DFT results

- Cr2ScCuSe6 (R3): HSE06 hybrid DFT magnetic moment per atom 0.46 μ_B/atom
- Mn3Fe3Ga2 (C2/m): r2SCAN meta-GGA magnetic moment per atom 1.60 μ_B/atom
- NiIrMn6 (P4/mmm): DFT (PBEsol) (remark: doubtful) magnetic moment per atom 0.07 μ_B/atom
- CoLiF4 (P21/c), [100] axis strained uniaxially by -3%: PBEsol+U (remark: not the ground state) magnetic moment per atom 0.67 μ_B/atom
- NiVSi (F-43m), (111) biaxial strain, ε_∥ = +4.5%, ε_⊥ = 0: DFT (PBE) magnetic moment per atom 0.32 μ_B/atom
- rock-salt CrN: DFT (PBE) (remark: not the ground state) magnetic moment per atom 1.24 μ_B/atom
- Al4ZnMnTe8 (C2), (001) biaxial strain, ε_∥ = +1%, ε_⊥ = 0: DFT (PBEsol) magnetic moment per atom 0.36 μ_B/atom
- MnAu4O4 (I-42m): DFT (PBE) magnetic moment per atom 0.08 μ_B/atom